{"formula": "NiAl (nickel monoaluminide)", "sg": "Pm-3m", "case": "pair of carbon atoms substituting for nickel in off-center positions, CsCl structure, 108-atom host supercell", "xc": "r2SCAN", "remark": "not checked against measurements; the lone C has another site of nearly the same energy; may include binding to the vacancy beside C; the two sharing one site, which wasn't tried, may be lower", "binding energy (of the most stable configuration found, positive if they attract) [eV]": 1.523}
{"formula": "the aqueous half-reaction [VF2(H2O)4]⁺ + e⁻ ⇌ [VF2(H2O)4]", "xc": "PBE0-D3(BJ)/SMD//B3LYP-D4 with 12 explicit outer waters", "remark": "the method's mean absolute error on like measurements is 0.19 V", "standard reduction potential vs SHE [V]": -0.56}
{"formula": "pristine Ru(0001)", "case": "ordered monolayer of the alcohol C12H26O (R-OH → RO* + ½ H2, R = dodecyl), Γ = 5.29 molecules nm⁻², 1/cell", "xc": "rev-vdW-DF2", "remark": "not checked against measurements", "reaction energy per molecule (from the uncoated surface and the gas, negative if favourable) [eV]": -1.65, "reaction energy per area (from the uncoated surface and the gas, negative if favourable) [eV/nm²]": -8.7, "work function of the uncoated surface [eV]": 5.35}
{"formula": "aqueous cleavage of the Si-C bond of Si(OH)3-CH2NH2 (a cluster model of a low-k film, as made or after a plasma) by OH⁻", "case": "with 3 extra explicit water molecules and 1 M etchant, via an associative route", "xc": "ωB97M-V/SMD//B3LYP-D4", "remark": "this method missed its lab check", "gas-phase electronic part of the Gibbs energy barrier at 25 °C [kJ/mol]": 148.3, "continuum solvation part of the Gibbs energy barrier at 25 °C [kJ/mol]": -40.6, "zero-point part of the Gibbs energy barrier at 25 °C [kJ/mol]": -4.5, "thermal enthalpy part of the Gibbs energy barrier at 25 °C [kJ/mol]": 1.9, "entropic (-TΔS) part of the Gibbs energy barrier at 25 °C [kJ/mol]": -4.8}
{"formula": "free-standing (-111) slab of monoclinic (P21/c) HfO2 with 5 cation layers", "case": "each surface carrying 6 added H2O per 44 Å²", "xc": "one-shot HSE06 on r2SCAN+rVV10 orbitals and geometries", "remark": "this method missed its lab check; some molecules are loosely bound and turn easily; sensitive to the arrangement of H; the k-mesh can miss a band edge", "ionisation energy (from the bulk band edge, mean of both faces) [eV]": 6.46}
{"formula": "one Cu atom on free-standing pristine monolayer 1H-MoS2", "case": "where it lands, in a periodic sheet of 81 atoms", "xc": "r2SCAN+rVV10", "highest filled level relative to the vacuum (on the atom's side) [eV]": -4.44, "lowest empty level relative to the vacuum (on the atom's side) [eV]": -4.25}
{"formula": "polar orthorhombic (Pca21) Hf0.5Zr0.5O2 with Mg on 6.25% of the cation sites and compensating vacancies on 3.12% of the O sites", "case": "(111) film at +2% biaxial strain, one quasi-random Hf15Zr15Mg2O62 cell, single domain, axis 1 the long one and 3 along the polarization as counted from fluorite", "xc": "PBEsol", "remark": "not checked against measurements", "elastic constant C44 [GPa]": 64, "elastic constant C55 [GPa]": 57, "elastic constant C66 [GPa]": 84}
{"formula": "InGaZnO4 (indium gallium zinc oxide)", "sg": "P2/m", "case": "antisite zinc on the gallium sublattice (ZnGa), cation-ordered supercell, global-minimum configuration found per charge state", "xc": "DD-r2SCAN", "remark": "not checked against measurements", "relaxation volume (charge -1, Fermi level at the valence band top) [Å³]": 1.9, "relaxation volume (charge -1, Fermi level at the conduction band bottom) [Å³]": -1.8, "slope of the formation energy with tensile biaxial strain in the (001) plane (charge -1, Fermi level at the valence band top) [meV/%]": -90, "slope of the formation energy with tensile strain under uniaxial stress along [100] (charge -1, Fermi level at the valence band top) [meV/%]": -10}
{"formula": "the reaction Rh(CH2CHCH2)2* → Rh(CH2CHCH2)(CH2CCH2)* + H* on Si-terminated MnP-type RhSi(011) (axes b < a < c)", "xc": "harmonic transition-state theory on rev-vdW-DF2", "remark": "this method missed its lab check on barriers; the barrier may be too low, as DFT didn't follow the whole path", "log10 of the forward rate constant in s⁻¹ (200 °C)": 3.1, "log10 of the forward rate constant in s⁻¹ (300 °C)": 4.9, "log10 of the forward rate constant in s⁻¹ (400 °C)": 6.2, "log10 of the backward rate constant in s⁻¹ (300 °C, per site at unit coverages)": 3.0}
{"formula": "gas-phase reaction Al(NEt2)3 → Al(NHEt)(NEt2)2 + C2H4", "xc": "ωB97M-V//PBE0-D3(BJ)", "remark": "not checked against measurements", "reaction enthalpy at 298 K [kJ/mol]": 71.1, "Gibbs energy of reaction at 298 K and 1 bar [kJ/mol]": 16, "Gibbs energy of reaction at 500 K and 1 bar [kJ/mol]": -21, "Gibbs energy of reaction at 700 K and 1 bar [kJ/mol]": -57}
{"formula": "decomposition of adsorbed Rh(C2H5)F2 to adsorbed RhF2 and adsorbed C2H5 on Al/Rh-terminated RhAl(110)", "xc": "rev-vdW-DF2", "Rh-C distance in the transition state (breaking bond) [Å]": 2.23, "magnitude of the transition state's imaginary frequency (rigid slab) [cm-1]": 160, "net Bader charge on the adsorbate in the transition state [e]": -1.62, "zero-point correction to the forward barrier [eV]": -0.05}
{"formula": "polar orthorhombic (Pca21) ZrO2", "case": "(011) epitaxial film, in-plane biaxial strain -3%", "xc": "r2SCAN+rVV10", "effective coordination number of Zr": 6.8, "mean bond length of Zr [Å]": 2.127, "effective coordination number of O": 3.4, "mean bond length of O [Å]": 2.126}
{"formula": "2×1-reconstructed Si(100) slab with both atoms of every dimer singly H-terminated", "case": "C atom (in C10H24MoN3; bonded to 3 H and C; one of 6 alike) of the adsorbed product of the step Si-H* + Mo(NtBu)2(NMe2)2 → Si-Mo(NtBu)2(NMe2)* + HNMe2, adsorption density 0.85 nm⁻²", "xc": "PBEsol ΔSCF on r2SCAN+rVV10 geometries", "remark": "not checked against measurements; the product may have lower forms", "core-level C 1s binding-energy shift (relative to C bonded to 3 H and C in gaseous Mo(NtBu)2(NMe2)2) [eV]": -0.34}
{"formula": "gaseous NiCl2(py)", "case": "name: dichloro(pyridine)nickel", "xc": "B2GP-PLYP-D3(BJ)//ωB97X-D3(BJ)", "remark": "not checked against measurements", "vertical electron affinity [eV]": 2.32, "adiabatic electron affinity [eV]": 2.39, "anion vertical detachment energy [eV]": 2.51}
{"formula": "anatase TiO2 with 1 Ca for Ti and 2 interstitial H in 8 formula units", "case": "lowest arrangement found, stress-free, space group P1, the ideal anatase cell's axes a ≤ b, single domain at 0 K and fixed strain", "xc": "r2SCAN+rVV10 with PBEsol's Born charges and ε∞", "remark": "this method missed its lab check; the cell is polar, so this may be a frozen ferroelectric's response", "permittivity between fields of ±1 MV/cm (along b)": 41.8, "polarization induced by 1 MV/cm (along b, in the stiffer sense) [μC/cm²]": 3.53, "energy density stored at 1 MV/cm (along b, in the stiffer sense) [J/cm³]": 1.73, "polarization induced by 1 MV/cm (along b, in the softer sense) [μC/cm²]": 3.69, "energy density stored at 1 MV/cm (along b, in the softer sense) [J/cm³]": 1.84}
{"formula": "gas-phase electron–ZrCl2 collision process yielding the ZrCl⁺ fragment ion, a neutral Cl atom and 2 free electrons", "xc": "B2GP-PLYP-D3(BJ)//ωB97X-D3(BJ)", "remark": "not checked against measurements", "thermochemical threshold energy at 0 K [eV]": 11.90}
{"formula": "amorphous In-Ga-O with In:Ga = 1:2", "case": "O atom (bonded to 2 In and 2 Ga; to 2 In and 1 Ga without the defect; 3.47 Å from the defect) at interstitial H (charge -1; as a hydroxyl; nearest metals Ga at 2.3 Å, Ga at 2.6 Å, Ga at 2.7 Å, In at 2.8 Å and Ga at 3.1 Å)", "xc": "LAK on r2SCAN geometries", "remark": "such values missed their lab check; a learned potential made the glass; metals trap two of the electrons, and in HSE06 such forms are almost never as stable as charge +1; includes a lasting rearrangement of the glass", "quadrupole coupling C_Q of ¹⁷O [MHz]": -2.41}
{"formula": "cleavage of the Y–O bond by HF in water for the YF2(H2O)-OY(OH)2(H2O) cluster model of Y2O3", "case": "pathway with the entering group first bound to the metal, at 1 M etchant with 3 more explicit waters", "xc": "r2SCAN-D4/SMD//B3LYP-D4", "remark": "this method missed its lab check; the change with temperature is unreliable; the metal has fewer neighbors than in many solids, so may react far more easily than its film; the metal may hold too few waters; ωB97M-V's barriers on metals are below measured ones; forms with a further bridge, which can be much lower, were left out", "log10 of the Eyring rate per bond in s⁻¹ (80 °C, 1 mol/L of etchant)": 6.9}
{"formula": "amorphous In-Ga-Zn oxide (In:Ga:Zn = 4:1:1)", "case": "In atom (bonded to 5 O; 3.76 Å from the defect) at interstitial H (charge -1; as a hydroxyl; nearest metals In at 2.3 Å, Zn at 2.4 Å, In at 2.5 Å, Zn at 2.5 Å and In at 2.7 Å)", "xc": "LAK on r2SCAN geometries", "remark": "such values missed their lab check, which had only other elements; a learned potential made the glass; it may ionize in a larger cell; metals trap two of the electrons, and in HSE06 such forms are almost never as stable as charge +1", "quadrupole coupling C_Q of ¹¹⁵In [MHz]": 151}
{"formula": "formation of the H⁺ fragment ion from gaseous CH2SH⁺ by neutral loss of H2CS", "case": "parent molecule: sulfanylmethyl radical", "xc": "ωB97M-V//ωB97X-D3(BJ)", "remark": "not checked against measurements", "dissociation energy at 0 K [eV]": 7.82}
{"formula": "NbSi2 (niobium disilicide)", "sg": "P6222", "case": "freestanding (0001) thin film (t = 0.66 nm), number of atomic layers: 3, T: 300 K, transport axis: [10-10]", "xc": "PBEsol on rescaled r2SCAN geometries", "remark": "not checked against measurements", "ballistic conductance per width (Fermi level shifted by -0.2 eV) [G₀/nm]": 5.22, "ballistic conductance per width (Fermi level shifted by -0.1 eV) [G₀/nm]": 4.51, "ballistic conductance per width (Fermi level shifted by +0.1 eV) [G₀/nm]": 4.96, "ballistic conductance per width (Fermi level shifted by +0.2 eV) [G₀/nm]": 4.68}
{"formula": "CuAu-ordered GaAlAs2", "sg": "P-4m2", "case": "interstitial P, an ordered alloy", "xc": "r2SCAN with HSE06 band edges", "remark": "a lower state may be missing", "highest stable charge [e]": 1, "lowest stable charge [e]": -1}
{"formula": "rutile GeO2", "sg": "P42/mnm", "case": "Y on Ge's site, charge -1, no free-carrier scattering, 1e20 defects/cm³, averaged over directions", "xc": "r2SCAN + T-matrix and Boltzmann transport", "remark": "this method missed its lab check on dopants that give free carriers; the defect's scattering is probably a little low; rough, as an atom is too loosely held to be harmonic", "reduction of the lattice thermal conductivity at 300 K [%]": 25, "added thermal resistivity at 300 K [m K/kW]": 6.1}
{"formula": "a-Si3N4 with 4.3 NH2/nm² and 4.3 NH/nm²", "case": "reaction [C4H10N]H* + HfCp(NMe2)3 → [C4H10N]Hf(C5H5)(NMe2)2* + HNMe2 (HfCp(NMe2)3 = (cyclopentadienyl)tris(dimethylamido)hafnium) at a full inhibitor layer of butylamine (bound by BuNH2 → C4H11N*; 1.7 per nm²), supercell area 1.16 nm², p_gas = 10 Pa", "xc": "transition-state theory on rev-vdW-DF2//r2SCAN+rVV10", "remark": "not checked against measurements; a product has no bond to the surface, and might desorb; an unconfirmed saddle; its edge-sharing tetrahedra may be unusually reactive; one patch of a glass that a learned potential made; other bonds change too; the slab has a lower form; with estimated vibrations", "log10 of the reverse rate constant in s⁻¹ (250 °C)": 10.1}